Relaxed structures from a DFT study of these cases:
- MoCl5 adsorbed on a full inhibitor layer of butanethiol (bound by BuSH + F* → C4H9S* + HF; 4.2 per nm²) on amorphous HfO2 with 6.7 F per nm²
- the reaction MoCl5 → MoCl4* + Cl* at a full inhibitor layer of butanethiol (bound by BuSH + F* → C4H9S* + HF; 4.2 per nm²) on amorphous HfO2 with 6.7 F per nm²
- the reaction [C4H9S]* + MoCl5 → Cl* + [C4H9S]MoCl4 at a full inhibitor layer of butanethiol (bound by BuSH + F* → C4H9S* + HF; 4.2 per nm²) on amorphous HfO2 with 6.7 F per nm²
- MoCl5 adsorbed on a full inhibitor layer of butanethiol (bound by BuSH + F* → C4H9S* + HF; 4.2 per nm²), less one molecule per cell, on amorphous HfO2 with 6.7 F per nm²
- the reaction [C4H9S]* + MoCl5 → Cl* + [C4H9S]MoCl4 at a full inhibitor layer of butanethiol (bound by BuSH + F* → C4H9S* + HF; 4.2 per nm²), less one molecule per cell, on amorphous HfO2 with 6.7 F per nm²
- the reaction MoCl5 → MoCl4* + Cl* at a full inhibitor layer of butanethiol (bound by BuSH + F* → C4H9S* + HF; 4.2 per nm²), less one molecule per cell, on amorphous HfO2 with 6.7 F per nm²

They can include metastable forms and reference structures, such as a clean host or a free molecule. Learned potentials proposed many of the starting structures, and made any amorphous part.

A slab (C16F4H42Hf28O55S4), relaxed in r2SCAN+rVV10 with the first 49 atoms held:
149
Lattice="11.0452 0 0 -0.3012 10.8186 0 0 0 30" pbc="T T F"
H 3.936 6.808 6
O 4.147 7.473 6.655
H 0.503 1.544 7.021
H 2.618 3.776 7.005
O 1.034 0.885 7.479
O 1.971 3.436 7.627
H 6.892 8.544 7.691
O 1.544 9.102 7.87
O 9.528 8.735 8.066
Hf 3.057 7.979 8.209
H 4.377 10.627 8.22
O 2.018 6.307 8.3
O 4.565 9.685 8.312
O 6.901 8.257 8.61
Hf -0.088 9.996 8.559
O 10.165 4.413 8.75
Hf 2.333 1.742 8.914
O 4.261 1.958 8.916
Hf 1.026 4.792 8.981
H 6.879 6.044 8.958
O 9.872 0.572 9.287
O 6.962 5.309 9.578
O 7.571 2.533 9.751
Hf 8.725 8.243 9.782
O 1.72 0.124 9.932
Hf 5.617 9.168 10.042
O 1.548 3.061 10.13
Hf 8.717 4.309 10.109
O 3.958 7.954 10.117
Hf 5.618 2.347 10.356
O 9.403 6.454 10.389
O 10.53 9.066 10.431
O 5.564 0.263 10.567
Hf 8.797 1.012 10.78
O 7.66 9.826 10.836
O 0.983 5.385 10.872
O 5.046 4.194 10.951
O 6.887 7.56 10.973
O 9.74 2.813 11.216
Hf 6.206 5.764 11.69
O 1.466 8.172 11.661
Hf 0.733 10.249 11.7
Hf -0.152 6.857 11.828
Hf 0.517 3.438 11.92
O 7.726 4.499 11.956
O 4.279 2.079 12.061
O 6.846 1.814 12.203
Hf 3.387 7.977 12.179
O 5.192 9.052 12.168
O 9.97 0.195 12.255
O 1.008 1.504 12.358
O 4.174 6.147 12.354
O 10.276 5.038 12.603
O 2.796 10.194 12.584
Hf 5.136 0.313 12.676
Hf 7.365 8.696 12.747
Hf 4.031 3.964 12.796
O 9.39 8.116 12.804
O 2.047 4.14 13.197
O 6.819 6.848 13.414
O 6.67 10.439 13.526
Hf 7.385 3.181 13.594
O 5.776 4.385 13.619
O 0.416 9.907 13.712
O 0.392 6.842 13.914
Hf 10.766 1.076 13.987
O -0.032 3.151 14.221
O 2.983 8.088 14.25
O 8.836 1.793 14.296
O 3.795 2.793 14.54
O 4.411 0.144 14.635
Hf 10.277 5.126 14.585
Hf 10.125 8.605 14.745
O 8.278 4.739 14.811
Hf 2.201 10.085 14.754
O 7.865 8.683 14.94
O 6.448 1.876 14.972
O 1.544 1.195 15.061
Hf 1.92 3.311 15.117
Hf 7.877 0.234 15.151
Hf 7.493 6.627 15.29
O 9.567 10.522 15.339
Hf 1.906 6.831 15.385
O 3.324 5.245 15.489
O 9.496 6.821 15.6
O 0.831 5.025 15.826
O 0.892 8.597 15.809
Hf 4.68 1.685 15.946
F 5.461 6.983 15.881
F 5.376 3.533 16.742
H 9.635 2.491 16.898
F 2.917 2.759 16.883
Hf 4.561 5.402 17.013
H 7.885 3.712 17.236
S 3.16 10.548 17.165
H 0.178 3.169 17.285
S 6.788 0.493 17.422
H 0.133 10.404 17.63
C 10.42 2.527 17.66
H 5.501 9.13 17.662
H 10.812 1.518 17.772
S 7.045 5.88 17.766
S 2.936 7.255 17.769
H 9.846 5.098 18.136
C 7.848 4.287 18.162
H 7.197 9.149 18.194
C 6.245 9.684 18.236
H 2.089 1.227 18.435
H 0.969 9.097 18.416
C 2.305 0.16 18.512
H 0.709 6.785 18.502
C 0.729 10.158 18.515
H 1.723 5.335 18.648
F 4.043 4.66 18.71
H 7.179 3.764 18.848
C 9.225 4.462 18.779
C 1.686 6.411 18.825
H 9.001 10.278 18.885
C 9.907 3.105 18.972
H 9.204 2.406 19.439
H 9.623 8.714 19.423
H 2.56 10.814 19.44
H 10.746 3.216 19.666
H 9.127 4.983 19.736
C 9.569 9.779 19.675
C 5.784 9.862 19.671
H 4.831 10.402 19.667
H 4.96 7.882 19.788
C -0.086 10.388 19.783
H 0.129 0.644 19.982
H 6.499 10.492 20.212
C 1.935 6.742 20.285
H 1.987 7.83 20.404
H 6.584 8.013 20.43
C 5.617 8.525 20.384
H 2.912 6.344 20.577
H 9.004 9.875 20.604
H 0.452 9.964 20.64
H -0.127 6.563 20.867
H 0.805 5.091 21.074
C 0.847 6.179 21.192
H 4.06 9.169 21.747
C 5.04 8.686 21.784
H 4.916 7.721 22.279
H 5.688 9.304 22.411
C 1.08 6.534 22.654
H 1.094 7.618 22.793
H 2.039 6.145 23.002
H 0.299 6.125 23.296

A slab (C16Cl5F4H42Hf28MoO55S4, net moment 1 μB), relaxed in r2SCAN+rVV10 with the first 49 atoms held:
155
Lattice="11.0452 0 0 -0.3012 10.8186 0 0 0 30" pbc="T T F"
H 3.936 6.808 6
O 4.147 7.473 6.655
H 0.503 1.544 7.021
H 2.618 3.776 7.005
O 1.034 0.885 7.479
O 1.971 3.436 7.627
H 6.892 8.544 7.691
O 1.544 9.102 7.87
O 9.528 8.735 8.066
Hf 3.057 7.979 8.209
H 4.377 10.627 8.22
O 2.018 6.307 8.3
O 4.565 9.685 8.312
O 6.901 8.257 8.61
Hf -0.088 9.996 8.559
O 10.165 4.413 8.75
Hf 2.333 1.742 8.914
O 4.261 1.958 8.916
Hf 1.026 4.792 8.981
H 6.879 6.044 8.958
O 9.872 0.572 9.287
O 6.962 5.309 9.578
O 7.571 2.533 9.751
Hf 8.725 8.243 9.782
O 1.72 0.124 9.932
Hf 5.617 9.168 10.042
O 1.548 3.061 10.13
Hf 8.717 4.309 10.109
O 3.958 7.954 10.117
Hf 5.618 2.347 10.356
O 9.403 6.454 10.389
O 10.53 9.066 10.431
O 5.564 0.263 10.567
Hf 8.797 1.012 10.78
O 7.66 9.826 10.836
O 0.983 5.385 10.872
O 5.046 4.194 10.951
O 6.887 7.56 10.973
O 9.74 2.813 11.216
Hf 6.206 5.764 11.69
O 1.466 8.172 11.661
Hf 0.733 10.249 11.7
Hf -0.152 6.857 11.828
Hf 0.517 3.438 11.92
O 7.726 4.499 11.956
O 4.279 2.079 12.061
O 6.846 1.814 12.203
Hf 3.387 7.977 12.179
O 5.192 9.052 12.168
O 9.971 0.181 12.247
O 1.014 1.504 12.36
O 4.174 6.129 12.37
O 10.284 5.045 12.581
O 2.804 10.182 12.555
Hf 5.132 0.29 12.653
Hf 7.379 8.725 12.729
Hf 4.052 3.947 12.819
O 9.395 8.107 12.761
O 2.078 4.105 13.23
O 6.796 6.876 13.41
O 6.649 10.456 13.521
Hf 7.426 3.177 13.593
O 5.789 4.349 13.618
O 0.428 9.923 13.706
O 0.367 6.891 13.926
Hf 10.753 1.07 13.978
O -0.08 3.156 14.172
O 8.831 1.741 14.269
O 2.962 8.106 14.261
O 4.397 0.15 14.6
Hf 10.259 5.171 14.556
Hf 10.143 8.592 14.724
O 3.797 2.897 14.827
O 8.302 4.718 14.758
O 7.953 8.758 14.832
Hf 2.202 10.034 14.754
O 1.508 1.223 15.106
O 6.518 1.912 15.075
Hf 1.825 3.251 15.118
Hf 7.932 0.144 15.151
Hf 7.431 6.673 15.263
O 9.622 10.529 15.361
Hf 1.905 6.84 15.5
O 9.442 6.839 15.628
O 0.841 5.049 15.717
O 3.455 5.548 15.843
O 0.897 8.639 15.816
Hf 4.805 1.558 15.967
F 5.972 7.563 16.185
H 7.842 3.125 16.903
S 6.373 4.907 16.904
F 2.249 3.452 17.142
H 9.662 1.992 17.164
H 10.637 3.479 17.162
S 3.138 10.5 17.161
S 6.8 0.334 17.38
F 4.553 2.851 17.586
Hf 3.787 4.863 17.643
H 0.11 10.724 17.58
C 7.427 3.707 17.729
C 10.281 2.649 17.782
H 9.057 5.085 18.042
H 5.41 9.096 17.961
H 0.111 2.077 18.089
H -0.187 6.763 18.146
S 2.206 6.892 18.093
H 6.779 3.053 18.31
H 0.768 9.282 18.313
C 2.322 0.188 18.525
H 2.257 1.279 18.519
C 6.126 9.73 18.479
C 0.652 10.359 18.459
C 8.528 4.295 18.589
H 7.051 9.171 18.625
H 0.548 5.264 18.744
C 0.592 6.353 18.797
H 8.941 10.584 18.795
C 9.521 3.201 18.982
Cl 5.393 6.199 19.034
H 9.491 9.008 19.373
H 2.537 10.708 19.441
H 5.091 0.192 19.543
H 8.995 2.392 19.501
F 3.089 4.27 19.491
H 8.084 4.759 19.473
C 9.477 10.078 19.604
H 10.235 3.613 19.698
C -0.155 10.624 19.725
C 5.571 10.282 19.78
H 0.109 0.879 19.932
H 4.217 8.655 20.143
H 9.328 6.843 20.189
C 0.441 6.861 20.22
H 0.575 7.947 20.227
H 6.652 0.024 20.307
H 8.903 10.213 20.522
H 0.357 10.176 20.584
C 4.985 9.211 20.692
Cl 5.313 2.762 20.76
H 1.247 6.451 20.833
C 10.141 6.51 20.845
H 10.048 5.422 20.926
H 5.758 8.48 20.954
Cl 1.405 2.876 21.399
Mo 3.471 3.784 21.581
H 3.59 10.522 21.718
Cl 3.636 5.99 21.948
C 4.39 9.816 21.957
C 9.981 7.139 22.223
H 10.041 8.228 22.162
H 5.143 10.364 22.528
H 3.971 9.046 22.607
H 9.022 6.879 22.672
H 10.771 6.801 22.898
Cl 3.818 3.13 23.73

A slab (C16Cl5F4H42Hf28MoO55S4, net moment 1 μB), relaxed in r2SCAN+rVV10 with the first 49 atoms held:
155
Lattice="11.0452 0 0 -0.3012 10.8186 0 0 0 30" pbc="T T F"
H 3.936 6.808 6
O 4.147 7.473 6.655
H 0.503 1.544 7.021
H 2.618 3.776 7.005
O 1.034 0.885 7.479
O 1.971 3.436 7.627
H 6.892 8.544 7.691
O 1.544 9.102 7.87
O 9.528 8.735 8.066
Hf 3.057 7.979 8.209
H 4.377 10.627 8.22
O 2.018 6.307 8.3
O 4.565 9.685 8.312
O 6.901 8.257 8.61
Hf -0.088 9.996 8.559
O 10.165 4.413 8.75
Hf 2.333 1.742 8.914
O 4.261 1.958 8.916
Hf 1.026 4.792 8.981
H 6.879 6.044 8.958
O 9.872 0.572 9.287
O 6.962 5.309 9.578
O 7.571 2.533 9.751
Hf 8.725 8.243 9.782
O 1.72 0.124 9.932
Hf 5.617 9.168 10.042
O 1.548 3.061 10.13
Hf 8.717 4.309 10.109
O 3.958 7.954 10.117
Hf 5.618 2.347 10.356
O 9.403 6.454 10.389
O 10.53 9.066 10.431
O 5.564 0.263 10.567
Hf 8.797 1.012 10.78
O 7.66 9.826 10.836
O 0.983 5.385 10.872
O 5.046 4.194 10.951
O 6.887 7.56 10.973
O 9.74 2.813 11.216
Hf 6.206 5.764 11.69
O 1.466 8.172 11.661
Hf 0.733 10.249 11.7
Hf -0.152 6.857 11.828
Hf 0.517 3.438 11.92
O 7.726 4.499 11.956
O 4.279 2.079 12.061
O 6.846 1.814 12.203
Hf 3.387 7.977 12.179
O 5.192 9.052 12.168
O 9.985 0.182 12.239
O 1.022 1.51 12.362
O 4.172 6.133 12.367
O 10.283 5.052 12.603
O 2.8 10.181 12.565
Hf 5.152 0.295 12.651
Hf 7.379 8.711 12.737
Hf 4.056 3.947 12.808
O 9.401 8.117 12.764
O 2.079 4.114 13.215
O 6.835 6.85 13.393
O 6.658 10.453 13.516
Hf 7.429 3.194 13.597
O 5.787 4.36 13.612
O 0.431 9.914 13.713
O 0.361 6.896 13.944
Hf 10.753 1.063 13.972
O -0.085 3.151 14.172
O 8.837 1.744 14.254
O 2.947 8.101 14.261
O 4.405 0.148 14.594
Hf 10.236 5.173 14.58
Hf 10.125 8.585 14.731
Hf 2.208 10.044 14.747
O 3.803 2.907 14.786
O 8.271 4.715 14.805
O 7.955 8.761 14.847
O 6.516 1.918 15.034
Hf 7.938 0.16 15.144
O 1.515 1.217 15.095
Hf 1.825 3.244 15.08
Hf 7.369 6.671 15.293
O 9.625 10.534 15.363
Hf 1.89 6.861 15.495
O 9.419 6.839 15.628
O 0.867 5.036 15.697
F 5.772 7.665 15.844
O 0.899 8.63 15.846
Hf 4.818 1.583 15.934
O 3.49 5.578 15.9
F 2.395 3.404 17.069
H 7.92 3.724 17.166
S 3.146 10.56 17.167
S 6.832 0.417 17.374
H 9.952 2.833 17.4
S 6.379 5.512 17.39
H 0.417 0.339 17.549
F 4.789 2.986 17.482
Hf 3.852 4.858 17.629
H 5.544 9.074 17.706
H 10.888 4.296 17.765
C 7.464 4.195 18.039
S 2.385 6.891 18.062
C 10.477 3.379 18.194
H 0.59 9.611 18.202
H 7.205 9.14 18.323
C 6.25 9.67 18.284
C 0.609 10.686 18.405
C 2.346 0.343 18.502
H 2.401 1.432 18.517
H 0.28 2.767 18.503
H 6.845 3.452 18.538
H 9.001 5.62 18.546
H 9.208 0.297 18.832
H 0.208 7.486 18.785
C 8.503 4.753 19
C 1.045 7.007 19.3
F 3.021 3.638 19.407
C 9.558 3.708 19.365
H 9.353 9.495 19.369
H 2.504 10.8 19.426
H 0.751 5.991 19.569
H 4.852 10.626 19.586
C 9.437 10.56 19.611
C 0.148 0.165 19.693
H 9.067 2.801 19.735
C 5.727 9.975 19.672
H 4.571 8.191 19.824
H 0.209 1.232 19.929
H 7.991 5.115 19.896
H 10.162 4.091 20.193
Cl 4.749 5.531 20.233
H 1.81 8.794 20.21
H 6.473 10.54 20.239
C 5.336 8.708 20.411
Cl 5.527 2.365 20.543
C 1.481 7.797 20.519
H 6.195 8.028 20.459
H 0.339 10.474 20.526
H 8.914 10.728 20.555
H 2.35 7.309 20.969
H 10.556 8.436 21.115
Mo 3.721 3.601 21.283
C 0.365 7.908 21.552
Cl 2.647 1.646 21.75
Cl 1.766 4.719 21.836
H 0.007 6.905 21.806
C 4.813 8.987 21.812
H 3.938 9.643 21.778
H 4.521 8.064 22.317
H 5.57 9.482 22.424
H 1.197 9.625 22.588
C 0.832 8.62 22.814
Cl 4.704 4.158 23.206
H 1.652 8.072 23.283
H 0.027 8.713 23.544

A slab (C16F4H42Hf28O55S4), relaxed in r2SCAN+rVV10 with the first 49 atoms held:
149
Lattice="11.0452 0 0 -0.3012 10.8186 0 0 0 30" pbc="T T F"
H 3.936 6.808 6
O 4.147 7.473 6.655
H 0.503 1.544 7.021
H 2.618 3.776 7.005
O 1.034 0.885 7.479
O 1.971 3.436 7.627
H 6.892 8.544 7.691
O 1.544 9.102 7.87
O 9.528 8.735 8.066
Hf 3.057 7.979 8.209
H 4.377 10.627 8.22
O 2.018 6.307 8.3
O 4.565 9.685 8.312
O 6.901 8.257 8.61
Hf -0.088 9.996 8.559
O 10.165 4.413 8.75
Hf 2.333 1.742 8.914
O 4.261 1.958 8.916
Hf 1.026 4.792 8.981
H 6.879 6.044 8.958
O 9.872 0.572 9.287
O 6.962 5.309 9.578
O 7.571 2.533 9.751
Hf 8.725 8.243 9.782
O 1.72 0.124 9.932
Hf 5.617 9.168 10.042
O 1.548 3.061 10.13
Hf 8.717 4.309 10.109
O 3.958 7.954 10.117
Hf 5.618 2.347 10.356
O 9.403 6.454 10.389
O 10.53 9.066 10.431
O 5.564 0.263 10.567
Hf 8.797 1.012 10.78
O 7.66 9.826 10.836
O 0.983 5.385 10.872
O 5.046 4.194 10.951
O 6.887 7.56 10.973
O 9.74 2.813 11.216
Hf 6.206 5.764 11.69
O 1.466 8.172 11.661
Hf 0.733 10.249 11.7
Hf -0.152 6.857 11.828
Hf 0.517 3.438 11.92
O 7.726 4.499 11.956
O 4.279 2.079 12.061
O 6.846 1.814 12.203
Hf 3.387 7.977 12.179
O 5.192 9.052 12.168
O 9.987 0.191 12.244
O 1.02 1.512 12.361
O 4.182 6.136 12.366
Hf 5.14 0.291 12.649
O 10.278 5.047 12.604
O 2.799 10.192 12.562
Hf 7.377 8.707 12.737
Hf 4.06 3.949 12.824
O 9.399 8.125 12.776
O 2.078 4.111 13.204
O 6.841 6.843 13.393
O 6.672 10.456 13.502
Hf 7.435 3.183 13.586
O 5.795 4.348 13.633
O 0.434 9.923 13.716
O 0.359 6.878 13.926
Hf 10.781 1.081 13.987
O -0.056 3.17 14.197
O 2.959 8.106 14.239
O 8.855 1.758 14.258
O 4.434 0.075 14.607
Hf 10.225 5.164 14.589
O 3.82 2.819 14.748
Hf 10.124 8.589 14.737
O 8.257 4.72 14.824
Hf 2.198 10.056 14.761
O 7.913 8.741 14.875
O 6.536 1.888 15.04
Hf 7.937 0.165 15.134
O 1.54 1.242 15.098
Hf 1.865 3.326 15.106
Hf 7.377 6.654 15.291
Hf 1.907 6.832 15.401
O 9.621 10.525 15.356
O 3.327 5.32 15.51
O 9.42 6.844 15.621
O 0.791 5.059 15.793
O 0.901 8.616 15.822
Hf 4.818 1.543 15.916
F 5.662 7.463 15.85
H 9.421 2.312 17.008
F 2.512 3.38 17.101
H 10.839 3.369 17.099
H 7.608 3.466 17.2
S 3.123 10.585 17.188
Hf 4.033 4.896 17.321
S 6.826 0.318 17.389
F 4.989 3.031 17.356
S 6.532 5.567 17.541
H 5.529 8.959 17.616
H 0.077 10.586 17.612
C 10.239 2.643 17.654
S 2.864 7.132 17.811
H 10.865 1.776 17.861
H 9.375 5.181 17.922
C 7.504 4.113 18.071
H 7.207 8.981 18.183
C 6.254 9.516 18.206
H 2.069 1.385 18.355
H 0.901 9.274 18.403
C 2.26 0.319 18.487
H 0.581 7.152 18.521
C 0.671 10.337 18.497
C 8.855 4.526 18.634
H 6.921 3.577 18.82
C 9.728 3.303 18.927
H 1.335 5.593 18.898
C 1.476 6.674 18.931
H 8.932 10.5 18.892
F 3.596 4.589 19.18
H 2.798 0.19 19.43
H 9.554 8.926 19.395
H 9.158 2.581 19.524
H 10.583 3.608 19.539
H 8.7 5.116 19.543
C 5.776 9.708 19.633
H 4.804 10.212 19.612
C 9.51 9.986 19.665
H 5.001 7.709 19.794
C -0.138 10.579 19.768
H 0.092 0.836 19.969
H 6.462 10.37 20.172
C 1.759 7.149 20.343
H 1.976 8.223 20.326
H 6.634 7.89 20.401
C 5.652 8.377 20.367
H 0.398 10.148 20.622
H 8.96 10.068 20.605
H 2.661 6.649 20.71
H 10.733 7.36 20.888
H 0.38 5.8 21.298
C 0.589 6.876 21.282
C 5.106 8.546 21.778
H 4.113 9.003 21.76
H 5.02 7.586 22.291
H 5.754 9.19 22.378
C 0.865 7.372 22.695
H 1.058 8.448 22.698
H 1.744 6.88 23.116
H 0.022 7.182 23.361

A slab (C16F4H42Hf28O55S4), relaxed in r2SCAN+rVV10 with the first 49 atoms held:
149
Lattice="11.0452 0 0 -0.3012 10.8186 0 0 0 30" pbc="T T F"
H 3.936 6.808 6
O 4.147 7.473 6.655
H 0.503 1.544 7.021
H 2.618 3.776 7.005
O 1.034 0.885 7.479
O 1.971 3.436 7.627
H 6.892 8.544 7.691
O 1.544 9.102 7.87
O 9.528 8.735 8.066
Hf 3.057 7.979 8.209
H 4.377 10.627 8.22
O 2.018 6.307 8.3
O 4.565 9.685 8.312
O 6.901 8.257 8.61
Hf -0.088 9.996 8.559
O 10.165 4.413 8.75
Hf 2.333 1.742 8.914
O 4.261 1.958 8.916
Hf 1.026 4.792 8.981
H 6.879 6.044 8.958
O 9.872 0.572 9.287
O 6.962 5.309 9.578
O 7.571 2.533 9.751
Hf 8.725 8.243 9.782
O 1.72 0.124 9.932
Hf 5.617 9.168 10.042
O 1.548 3.061 10.13
Hf 8.717 4.309 10.109
O 3.958 7.954 10.117
Hf 5.618 2.347 10.356
O 9.403 6.454 10.389
O 10.53 9.066 10.431
O 5.564 0.263 10.567
Hf 8.797 1.012 10.78
O 7.66 9.826 10.836
O 0.983 5.385 10.872
O 5.046 4.194 10.951
O 6.887 7.56 10.973
O 9.74 2.813 11.216
Hf 6.206 5.764 11.69
O 1.466 8.172 11.661
Hf 0.733 10.249 11.7
Hf -0.152 6.857 11.828
Hf 0.517 3.438 11.92
O 7.726 4.499 11.956
O 4.279 2.079 12.061
O 6.846 1.814 12.203
Hf 3.387 7.977 12.179
O 5.192 9.052 12.168
O 9.974 0.195 12.253
O 1.011 1.504 12.356
O 4.174 6.147 12.351
O 10.276 5.04 12.603
O 2.799 10.187 12.579
Hf 5.148 0.317 12.668
Hf 7.367 8.695 12.747
Hf 4.029 3.965 12.792
O 9.39 8.116 12.803
O 2.047 4.145 13.198
O 6.815 6.851 13.414
O 6.675 10.442 13.525
Hf 7.383 3.184 13.599
O 5.774 4.388 13.614
O 0.417 9.905 13.711
O 0.391 6.842 13.923
Hf 10.768 1.076 13.987
O -0.03 3.152 14.215
O 8.837 1.797 14.289
O 2.969 8.082 14.257
O 3.797 2.81 14.545
O 4.415 0.169 14.611
Hf 10.271 5.127 14.585
Hf 10.124 8.611 14.748
Hf 2.218 10.084 14.734
O 8.273 4.742 14.814
O 7.864 8.685 14.939
O 6.451 1.886 14.99
Hf 7.876 0.24 15.15
O 1.551 1.197 15.061
Hf 1.919 3.318 15.118
Hf 7.489 6.633 15.292
O 9.564 10.527 15.337
Hf 1.886 6.838 15.41
O 3.305 5.255 15.516
O 9.492 6.824 15.598
O 0.815 5.013 15.839
O 0.878 8.609 15.827
Hf 4.667 1.686 15.947
F 5.452 6.987 15.881
F 5.364 3.548 16.734
H 10.578 2.754 16.839
F 2.903 2.74 16.887
Hf 4.556 5.417 17.028
S 3.146 10.501 17.142
H 7.796 3.707 17.317
S 6.733 0.465 17.398
H 9.079 2.017 17.406
C 10.089 2.297 17.707
H 9.878 5.083 17.726
H 5.495 9.095 17.727
S 7.042 5.918 17.77
S 2.887 7.239 17.82
H 1.613 0.998 17.892
H 10.615 1.373 17.945
H 0.953 10.079 17.914
C 1.993 0.02 18.182
C 7.901 4.358 18.184
H 7.206 9.16 18.199
C 6.246 9.677 18.264
C 9.358 4.582 18.552
H 1.718 5.254 18.604
F 4.073 4.647 18.723
H 0.725 6.72 18.697
C 10.068 3.267 18.879
C 1.717 6.304 18.895
H 7.348 3.907 19.011
H 0.049 3.487 19.192
H 9.417 5.262 19.408
H 9.576 2.793 19.737
C 5.829 9.88 19.709
H 4.906 10.469 19.728
C 2.009 10.789 19.666
H 3.032 0.757 19.916
H 4.871 7.967 19.854
H 2.489 9.832 19.903
H 0.026 10.183 20.233
H 6.59 10.47 20.233
H 0.581 1.098 20.272
C 2.101 6.468 20.355
H 6.527 7.968 20.42
C 5.601 8.552 20.424
C 1.052 0.138 20.512
H 3.132 6.13 20.49
H 2.073 7.531 20.624
H 1.231 4.618 21.015
H 0.143 5.991 21.121
C 1.181 5.68 21.281
C 5.104 8.74 21.851
H 4.165 9.302 21.865
C 1.336 0.063 22.006
H 2.014 0.861 22.317
H 4.925 7.781 22.34
H 1.504 9.929 22.265
H 5.828 9.295 22.453
H 0.42 0.152 22.592
C 1.556 5.864 22.745
H 2.579 5.526 22.929
H 1.5 6.916 23.032
H 0.894 5.301 23.405

A slab (C16Cl5F4H42Hf28MoO55S4, net moment 1 μB), relaxed in r2SCAN+rVV10 with the first 49 atoms held:
155
Lattice="11.0452 0 0 -0.3012 10.8186 0 0 0 30" pbc="T T F"
H 3.936 6.808 6
O 4.147 7.473 6.655
H 0.503 1.544 7.021
H 2.618 3.776 7.005
O 1.034 0.885 7.479
O 1.971 3.436 7.627
H 6.892 8.544 7.691
O 1.544 9.102 7.87
O 9.528 8.735 8.066
Hf 3.057 7.979 8.209
H 4.377 10.627 8.22
O 2.018 6.307 8.3
O 4.565 9.685 8.312
O 6.901 8.257 8.61
Hf -0.088 9.996 8.559
O 10.165 4.413 8.75
Hf 2.333 1.742 8.914
O 4.261 1.958 8.916
Hf 1.026 4.792 8.981
H 6.879 6.044 8.958
O 9.872 0.572 9.287
O 6.962 5.309 9.578
O 7.571 2.533 9.751
Hf 8.725 8.243 9.782
O 1.72 0.124 9.932
Hf 5.617 9.168 10.042
O 1.548 3.061 10.13
Hf 8.717 4.309 10.109
O 3.958 7.954 10.117
Hf 5.618 2.347 10.356
O 9.403 6.454 10.389
O 10.53 9.066 10.431
O 5.564 0.263 10.567
Hf 8.797 1.012 10.78
O 7.66 9.826 10.836
O 0.983 5.385 10.872
O 5.046 4.194 10.951
O 6.887 7.56 10.973
O 9.74 2.813 11.216
Hf 6.206 5.764 11.69
O 1.466 8.172 11.661
Hf 0.733 10.249 11.7
Hf -0.152 6.857 11.828
Hf 0.517 3.438 11.92
O 7.726 4.499 11.956
O 4.279 2.079 12.061
O 6.846 1.814 12.203
Hf 3.387 7.977 12.179
O 5.192 9.052 12.168
O 9.94 0.172 12.265
O 0.988 1.489 12.344
O 4.173 6.147 12.351
O 10.287 5.039 12.584
O 2.798 10.188 12.575
Hf 5.127 0.314 12.678
Hf 7.381 8.733 12.743
Hf 4.025 3.969 12.794
O 9.397 8.101 12.795
O 2.04 4.122 13.198
O 6.806 6.882 13.444
Hf 7.373 3.181 13.608
O 5.78 4.393 13.569
O 6.643 10.452 13.561
O 0.406 9.892 13.704
O 0.418 6.838 13.929
Hf 10.731 1.055 13.972
O -0.065 3.126 14.19
O 8.797 1.75 14.304
O 2.966 8.095 14.258
O 4.379 0.204 14.627
O 3.8 2.884 14.616
Hf 10.309 5.122 14.558
O 8.34 4.733 14.727
Hf 2.21 10.059 14.743
Hf 10.143 8.62 14.753
O 7.927 8.731 14.888
O 1.519 1.168 15.025
O 6.408 1.934 15.033
Hf 1.875 3.235 15.1
Hf 7.878 0.203 15.194
Hf 7.522 6.631 15.252
Hf 1.893 6.829 15.444
O 9.577 10.539 15.378
O 3.41 5.445 15.55
O 9.501 6.82 15.559
O 0.869 4.97 15.807
O 0.903 8.627 15.838
Hf 4.65 1.695 15.999
F 6.37 5.203 16.213
Cl 5.702 7.789 16.708
H 9.257 2.282 16.94
F 2.665 2.614 16.896
H 10.072 3.835 16.951
Hf 4.576 5.527 17.139
F 4.929 3.473 17.161
S 3.192 10.402 17.152
S 6.746 0.752 17.413
H 7.435 3.644 17.496
C 9.554 3.11 17.589
S 2.587 6.933 18.041
H 2.846 4.456 18.1
H 0.458 2.471 18.221
C 8.292 3.756 18.159
S 8.576 5.551 18.227
H 1.112 9.873 18.168
H 1.23 4.965 18.331
H 1.806 0.773 18.384
C 1.904 10.577 18.436
H 10.002 0.518 18.51
C 2.244 5.225 18.637
C 10.51 2.611 18.661
Cl 9.184 8.469 18.819
H 5.47 9.888 18.805
F 5.202 5.359 18.982
C 6.268 10.618 18.953
H 8.023 3.381 19.144
H 7.206 10.088 19.129
C 10.033 1.302 19.271
H 10.62 3.38 19.436
H 9.029 1.398 19.687
H 2.973 9.278 19.757
C 2.482 10.256 19.807
H 5.309 1.28 19.867
H 3.518 3.181 20.047
H 3.56 0.168 20.055
C 6.249 0.761 20.088
H 10.69 0.964 20.07
H 7.01 1.547 20.135
H 1.773 3.007 20.081
C 2.471 5.052 20.13
Mo 8.549 6.652 20.169
H 3.376 5.584 20.429
C 2.605 3.577 20.507
H 0.589 9.616 20.606
H 1.631 5.504 20.664
Cl 6.581 7.541 20.679
C 1.44 10.231 20.919
H 1.355 0.424 21.082
Cl 10.502 6.932 21.291
C 6.162 0.071 21.442
Cl 8.196 4.712 21.362
H 5.101 10.102 21.403
H 6.813 10.388 21.649
C 2.642 3.375 22.015
H 2.391 8.676 22.091
C 2.011 9.693 22.224
H 2.707 2.316 22.273
H 4.884 1.55 22.374
H 1.74 3.775 22.483
H 3.502 3.882 22.458
C 5.839 1.053 22.558
H 6.603 1.831 22.627
H 2.841 10.312 22.575
H 1.258 9.668 23.013
H 5.777 0.555 23.527
